Computed values

AlN(101̄0) covered by Al(111) by r²SCAN+rVV10 => equilibrium interfacial distance d0 2.23 angstrom
Ni(111) on AlF3(10−10) (rhombohedral trifluoride structure) by r²SCAN+rVV10 => equilibrium interfacial distance d0 2.32 angstrom
In(101) on ThO2(111) (fluorite structure) by r²SCAN+rVV10 => equilibrium interfacial distance d0 2.68 angstrom
LaScO₃(100) covered by NiAl(110) by r²SCAN+rVV10 => equilibrium interfacial distance d0 2.10 angstrom
LaScO₃(100) covered by Pd(111) by r²SCAN+rVV10 => equilibrium interfacial distance d0 1.95 angstrom
Ni(001) on SrF2(111) (fluorite structure) by r²SCAN+rVV10 => equilibrium interfacial distance d0 2.17 angstrom
Nb(110) on Ga2O3(100) (β-gallia structure) by r²SCAN+rVV10 => equilibrium interfacial distance d0 1.18 angstrom
HfSiO₄(100) covered by Rh(111) by r²SCAN+rVV10 => equilibrium interfacial distance d0 2.03 angstrom
BeAl₂O₄(100) covered by In(101) by r²SCAN+rVV10 => equilibrium interfacial distance d0 2.19 angstrom
Hf(0001) on Ga-ended Ti2GaC(0001) (211 MAX structure) by r²SCAN+rVV10 => equilibrium interfacial distance d0 2.36 angstrom
Ni(111) on TaN-ended Ta2N(−12−11) (ε-Fe2N structure) by r²SCAN+rVV10 => equilibrium interfacial distance d0 1.96 angstrom
CaMoO₄(001) covered by In(101) by r²SCAN+rVV10 => equilibrium interfacial distance d0 2.75 angstrom
tetragonal zirconia-type ZrO₂(001) covered by Sn(100) by r²SCAN+rVV10 => equilibrium interfacial distance d0 2.52 angstrom
TiAl(101) on Sr-ended SrZrO3(101) (orthorhombic perovskite structure) by r²SCAN+rVV10 => equilibrium interfacial distance d0 2.46 angstrom
rutile-type TiO₂(110) covered by Pd(111) by r²SCAN+rVV10 => equilibrium interfacial distance d0 1.82 angstrom
corundum-type Al₂O₃(0001) covered by Be(0001) by r²SCAN+rVV10 => equilibrium interfacial distance d0 2.05 angstrom